DFT results

HSE06 hybrid DFT run on interstitial H near SiO₂ on polar Al₀.₂₅Ga₀.₇₅N faces, a-SiO₂, 1.0 Å from interface 1 on metal-polar Al₀.₂₅Ga₀.₇₅N(0001), 1 O neighbours for q = +1, 1 Ga neighbours for q = -1 (remark: one site in one model; the H stays a proton, with its electrons on the stack's own atoms; this method missed its lab check) finished: isotropic 69Ga hyperfine splitting constant of the atom bearing the most spin density, in the 0 charge state = 3883.9 MHz